- gas-phase dissociative electron attachment e⁻ + GaCl2(NEtMe) → GaCl(NEtMe)⁻ + Cl: ωB97M-V//ωB97X-D3(BJ) (remark: not checked against measurements) thermodynamic threshold energy at 0 K 1.95 eV
- bare amorphous InGaZnO4, C atom (bonded to H and 2 C) of intact adsorbed hexafluoroacetylacetone (enol), coverage 0.86 per nm²: r2SCAN on r2SCAN+rVV10 geometries (remark: one small patch, and a learned potential made the glass; at best metastable, as a reacted form is lower; a bond of the surface opens) initial-state Bader charge of C (no core hole) 0.02 e, Bader charge on C in the core-hole state, including the charge of the hole -1.20 e, core-hole-induced increase in the adsorbate's Bader electron count (overestimates CT) 0.21
- *SiI3N(C(CH3)(NCH3))(CH3) → *Me-amd + *SiI3 on NiSi(111) (Ni/Si-term.), Me-amd: N,N'-dimethylacetamidinate: harmonic transition-state theory on optB88-vdW//rev-vdW-DF2 (remark: the same calculation in rev-vdW-DF2 missed its lab check on barriers; a lower, chelated state may have been missed; a lower path, on which other bonds change too, may exist; only an estimate, as no saddle converged) log10 of the forward rate constant in s⁻¹ at 200 °C 4.3, log10 of the forward rate constant in s⁻¹ at 300 °C 5.8, log10 of the forward rate constant in s⁻¹ at 400 °C 6.8
- first transition state in the aqueous cleavage of the Ge-Ge bond of GeH(SiH3)2-GeH3 (a cluster model of SiGe) by OH⁻, 3 further explicit waters, etchant at 1 mol/L, direct path with no adduct; at this point: Ge-O forms, Ge-Ge breaks and H transfer: ωB97M-V/SMD//B3LYP-D4 Wiberg bond index (WBI) for the Ge-Ge bond to the departing group 0.68, intrinsic atomic orbital partial charge on the central germanium atom 0.21 e, IAO charge q(Ge) of the leaving atom -0.04 e, Wiberg bond index (WBI) for the incipient Ge–O bond 0.31
- In-Zn-O in the amorphous phase (In:Zn at. ratio 1:1), O atom (neighbours Zn at 2.11 Å (which has 4 O), In at 2.12 Å (5 O), In at 2.15 Å (5 O), In at 2.22 Å (6 O); 3.47 Å from the defect) at an O vacancy (charge +1; the missing O was bonded to 3 In and 1 Zn; nearest metals Zn at 1.8 Å, In at 2.1 Å, In at 2.1 Å, In at 2.9 Å and In at 3.1 Å): HSE06 on r2SCAN geometries (remark: a learned potential made the glass; it may ionize in a larger cell; this form is never the stable one in HSE06) s-projected atomic spin population (PAW sphere) 0.006 electrons, np↑ − np↓ within the atomic PAW sphere 0.048 electrons
- gas-phase reaction RhCl(PF3)2 + H2 → RhH(PF3)2 + HCl: PBE0-D3(BJ)//ωB97M-V (remark: not checked against measurements; the saddle lies below the separated products; oxidative addition wasn't searched) apparent enthalpy barrier of the single step at 298 K, relative to infinitely separated reactants 9.6 kJ mol⁻¹
- reaction Mo((CH3)3CN)2(N(CH3)2)2* → Mo((CH3)3CN)2(N(CH3)2)* + N(CH3)2* on Mo(110) precovered with 9.1 NH per nm², 1.75 nm² cell: RPBE//rev-vdW-DF2 (remark: the layer rearranges into a higher form than its reference, and a lower one may exist) TS energy vs. gas-phase reactant 4.49 eV
- Pt(CH3)2 + CH3OH → PtH(CH3O)(CH3)2 (gas phase, oxidative addition): ωB97X-D3(BJ) Pt Hirshfeld charge (product) 0.46 e
- SiH3N(CH3)2 adsorbed on W(110): optB88-vdW//rev-vdW-DF2 (remark: the same calculation in rev-vdW-DF2 missed its lab check on binding energies) ΔG_ads (harmonic approximation, 200 °C, 10 Pa) -1.65 eV, ΔG_ads (harmonic approximation, 300 °C, 10 Pa) -1.35 eV, ΔG_ads (harmonic approximation, 400 °C, 10 Pa) -1.05 eV
- platinum (Pt) (Fm-3m), substitutional Zn on the Pt site at the (111) intrinsic stacking fault: DFT (r2SCAN) (remark: not checked against measurements) segregation energy at the site closest to the fault plane (negative = bound) 0.019 eV, minimum segregation energy among sites near the fault, negative if attractive -0.040 eV
- elemental silicon (Si), substitutional Zn impurity, net spin 2 μB at charge 0 and 1 μB at charge -1: DFT (r2SCAN) (remark: the spin is unsure; the carrier changes its orbital on the way; such barriers missed their lab check, and real ones can be far lower) Marcus barrier height for electron trapping at the defect with charge 0 1.77 eV, Marcus barrier for hole capture in charge state -1 0.17 eV
- clean ruthenium (0001) surface, reaction [C2H5O]* + Ru(PhEt)(Et-chd) → [C2H5O]Ru(PhEt)* + Et-chd (Ru(PhEt)(Et-chd) = (1-ethyl-1,4-cyclohexadiene)(ethylbenzene)ruthenium) at a full inhibitor layer of ethanol (bound by EtOH → C2H5O* + ½ H2; 5.7 per nm²), less one molecule per cell,, 1.57 nm² cell: r2SCAN+rVV10 (remark: not checked against measurements; a spectator ligand has slipped on or left its metal) reaction energy from the separated reactants to the separated products -0.28 eV
- Al(CH3)3Cl adsorbate on Rh(211): rev-vdW-DF2 (remark: a pose with a barely broken bond is lower; some starts fell apart, so it may be short-lived) net Bader charge of the adsorbate -0.30 e, ΔΦ upon adsorption (1 adsorbate per 1.07 nm²) -0.19 eV, top harmonic vibrational frequency of the adsorbed species 3066 cm-1
- intermediate in the aqueous oxidation of the Si-Si bond of Si(SiH3)(NH2)(OH)-SiH3 (a cluster model of silicon with nitrogen) by H2O2, 3 further explicit waters, etchant at 1 mol/L, multistep oxidation; at this point: adduct: ωB97M-V/SMD//B3LYP-D4 Wiberg bond index (WBI) for the Si-Si bond to the departing group 0.91, intrinsic atomic orbital partial charge on the central silicon atom 1.04 e, IAO charge q(Si) of the leaving atom 0.31 e
- a-HfO2 with an OH site density of 6.7 sites/nm², reaction OH* + PhPO3H2 → C6H6O3P* + H2O (with further changes of bonds; PhPO3H2 = phenylphosphonic acid), 1.19 nm² cell: optB88-vdW//r2SCAN+rVV10 (remark: not checked against measurements; one patch of a glass that a learned potential made; the gaseous product is hardly bound there) reaction energy before product desorption, relative to the separated reactants -1.96 eV
- RhO + Cl channel of gas-phase RhOCl dissociation: ωB97M-V//ωB97X-D3(BJ) (remark: not checked against measurements) D_0 3.22 eV
- first transition state in the aqueous cleavage of the Si-Si bond of Si(SiH3)F2-SiH3 (a cluster model of silicon) by HF with acetic acid, 3 further explicit waters, etchant at 1 mol/L, its parts already together, associative path; at this point: Si-F forms and 2 H transfers: B3LYP-D4/C-PCM internuclear distance of the scissile Si–Si bond to the leaving group 2.343 Å, magnitude of the imaginary vibrational frequency 181 cm-1, d(Si–F) of the forming bond 2.300 Å, angle of the bond being formed to the leaving-group bond 80 degrees
- the reactant complex of the gas-phase protolysis WOF4 + CH3OH → WO(CH3O)F3 + HF, singlet: ωB97X-D3(BJ) separation of the hydrogen and fluorine atoms between which the reaction forms a bond 2.43 Å, MBO of the H–F bond that forms in the reaction 0.00
- gas-phase protolysis Rh(CH2CHCHCH2)Cp + N2H4 → Rh(CH2CHCHCH2)(NH2NH) + CpH: ωB97X-D3(BJ) Rh-N distance (new bond, first product) 1.99 Å, Mayer's bond order for the new rhodium-nitrogen bond in the first-listed product 1.22, net atomic charge of Rh in the first product by Hirshfeld partitioning 0.24 e, r_H–C (new bond in product 2) 1.11 Å, Mayer bond order of the new H-C bond in the second product 0.92
- elemental silver (Ag) (Fm-3m), rhenium on the silver sublattice at the γus configuration for (111) slip by 1/6[11-2]: DFT (r2SCAN) μ(Re) at the nearest site to the fault plane 2.31 μB, μ(Re) far from the fault 2.17 μB
- CO/TiN(100), N/Ti-terminated surface, 1.07 nm² cell: RPBE//rev-vdW-DF2 (remark: not checked against measurements; a forced packing, past saturation) mean adsorption energy (per adsorbate, negative for favorable adsorption) at a surface density of 12.1 nm⁻² -0.07 eV, mean adsorption energy (per adsorbate, negative for favorable adsorption) at a surface density of 13.0 nm⁻² 0.10 eV
- Ag substituting for Si at the (011) twin boundary in C54 TiSi2, one solute atom per 1.13 nm², with a the shortest axis and c the longest: RPBE (remark: not checked against measurements) energy of the solute at its most stable segregation site minus that on a substitutional site in bulk TiSi2 -0.33 eV
- a-SiO2 with an OH site density of 4.1 sites/nm², reaction [C2H3O2]* + Hf(NMe2)4 → NMe2* + [C2H3O2]Hf(NMe2)3 (Hf(NMe2)4 = tetrakis(dimethylamido)hafnium) at a full inhibitor layer of acetic acid (bound by AcOH + OH* → C2H3O2* + H2O; 3.4 per nm²), 1.45 nm² cell, gas at 10 Pa: transition-state theory on r2SCAN+rVV10 (remark: not checked against measurements; from a constrained structure, not a true saddle; one patch of a glass that a learned potential made; the slab has a lower form; with estimated vibrations) Arrhenius Ea of the reaction from the adsorbed state at 250 °C 0.16 eV, log10 of the attempt frequency for reaction from the adsorbed state in s⁻¹ at 250 °C 13.1, decadic logarithm of the rate coefficient in s⁻¹ for reaction out of the adsorbed state at 250 °C 11.5, log10 of the reverse rate constant in s⁻¹ at 250 °C 4.9, lg of the reactive collision probability at the surface at 250 °C -1.4
- elementary step cyclo[CH2CH2CH2CH2CH]* → cyclo[CH2CH2CH2CHCH]* + H* on the Co/Si-terminated CoSi2(110) surface: rev-vdW-DF2 (remark: not checked against measurements) ΔE_rxn (species adsorbed separately) -0.12 eV
- the gas-phase ion-pair formation e⁻ + GeH(vinyl) → GeH⁺ + C2H3⁻ + e⁻: CCSD(T)//ωB97X-D3(BJ) (remark: not checked against measurements) thermodynamic threshold energy at 0 K 10.26 eV
- H substituting for S in free-standing monolayer 2H-MoS2: rev-vdW-DF2 (remark: not checked against measurements) neutral-defect formation energy versus H2(g) and α-S 2.61 eV
- In-Ga-O in the amorphous phase (In:Ga at. ratio 1:1), O atom (bonded to 2 In and 1 Ga; 3.62 Å from the defect) at interstitial H (charge +1; as a hydroxyl; nearest metals Ga at 2.4 Å, In at 2.7 Å, Ga at 3.0 Å, Ga at 3.0 Å and In at 3.1 Å): DFT (r2SCAN) (remark: such values missed their lab check; a learned potential made the glass) ¹⁷O QCC (C_Q) 5.32 MHz, quadrupolar asymmetry 0.28
- first transition state in the aqueous cleavage of the Si-O bond of SiH2(OSiH3)-OSiH3 (a cluster model of hydrogen silsesquioxane) by HF2⁻, 3 further explicit waters, etchant at 1 mol/L, associative path; at this point: Si-F forms: B3LYP-D4/C-PCM r(Si–O_leaving) 1.647 Å, magnitude of the imaginary vibrational frequency 72 cm-1, d(Si–F) of the forming bond 2.221 Å, angle of the bond being formed to the leaving-group bond 83 degrees
- interstitial O in amorphous In-Ga-Zn-O with an In:Ga:Zn atomic ratio of 2:1:3, at a site where it rests at charge 0 as a peroxide ion, with O bonded to Zn at 2.01 Å, Zn at 2.01 Å, Zn at 2.05 Å, and O bonded to Zn at 1.92 Å, In at 2.20 Å: DD-PBE0 (remark: a learned potential made the glass; not checked against measurements, and a related check on crystals missed; a single hole may be bound too weakly; one site in one model) transition level ε(0/−) measured down from the CBM 0.79 eV, transition level ε(−/2−) measured down from the CBM 1.61 eV, transition level ε(0/−) measured from the VBM 2.23 eV, transition level ε(−/2−) measured from the VBM 1.41 eV
- few-layer WSe2 (N = 3) in the AbA BaB AbA configuration, sites lettered from the bottom, anions in capitals: rev-vdW-DF2 with spin-orbit coupling (remark: not checked against measurements) mean on-site electrostatic potential of layer 2 with respect to that of layer 1 (layers labeled from the bottom) 9.3 mV, mean on-site electrostatic potential of layer 3 with respect to that of layer 2 (layers labeled from the bottom) -9.3 mV
- single Sb atom on free-standing 1H-MoS2 monolayer with a double O_S substitution at one S column, at the transition state for passing through: r2SCAN+rVV10 (remark: the saddle is unconfirmed) atom-to-midplane distance of the sheet 0.48 Å, electrons lost by Sb according to Bader charge analysis 1.19 e, site-projected moment of Sb (Hirshfeld scheme) 0.15 μB, total magnetisation 1 μB, distance of closest approach between Sb and O atoms 1.97 Å, distance of closest approach between Sb and Mo atoms 2.51 Å
- gaseous AlMeEt, name: ethyl(methyl)aluminium: binary-encounter-Bethe (BEB) theory on Hartree-Fock orbitals with an ωB97M-V threshold (remark: not checked against measurements) total cross section for ionization by electron impact at 50 eV 12.1 Å², total cross section for ionization by electron impact at 70 eV 12.4 Å², total cross section for ionization by electron impact at 100 eV 11.7 Å², total cross section for ionization by electron impact at 200 eV 8.89 Å², total cross section for ionization by electron impact at 500 eV 5.05 Å², total cross section for ionization by electron impact at 1000 eV 3.02 Å²